Compound; Symmetry; Theory; Remark; Computed band gap [eV]; observed
rhombohedral Mo7V3Se18; R-3m, rhombohedral; HSE06; -; 0.94; -
tetragonal Ga4PtCo3; P4/mmm, tetragonal; r2SCAN; -; 0.00; -
orthorhombic NiTaMgLiK4As4; I222, orthorhombic; r2SCAN; -; 0.45; -
monoclinic Ti2Rb2Cs4O7; P2_1/c, monoclinic; HSE06; -; 4.91; -
Cs2TeSe2; Cmc21; DD-r2SCANH with spin-orbit coupling; -; 1.99; -
KTlIn2Te4; I422; HSE06; -; 1.86; -
monoclinic ReBa2LiN4; P2_1/m, monoclinic; r2SCAN; -; 2.18; -
orthorhombic BiRbF4; Ama2, orthorhombic; DD-r2SCANH with spin-orbit coupling; -; 8.33; -
Cd4TeSe3; Pmm2; HSE06; -; 1.28; -
hexagonal aluminum nitride (AlN); P6_3mc, hexagonal; HSE06; -; 2.74; AlN (wurtzite, P63mc): band gap 6.0 eV (300 K)
NaPrSnSe3; C2; HSE06; 4f levels left out; 2.11; -
tetragonal BaMgO4; P4/mmm, tetragonal; HSE06; -; 2.68; -